First-principles data

crystal; space group; functional; mean electron mass [m_e]
InNiGaF₆; No. 149; r²SCAN; 3.63